Calculated properties

an O vacancy near the interface of amorphous HfO2 on monolayer WS2, 5.2 Å into the amorphous HfO2 from interface 1, at a site bonded to 4 Hf | HSE06+D3(BJ) (remark: one site in one model; shallow levels aren't counted; includes a wider rearrangement of the stack; a lower structure may be missing) | stable charge across the gap of monolayer WS2: 2 e